At the r2SCAN+rVV10 level, BaSrMgSb2 [Cmc2_1] shows a pressure coefficient of the band gap dE_g/dP of -122 meV/GPa, a theoretical band gap volume deformation potential of 3.81 eV, a theoretical change in the smallest direct energy gap per unit volumetric strain of 3.17 eV and a hydrostatic bulk modulus of 31.2 GPa.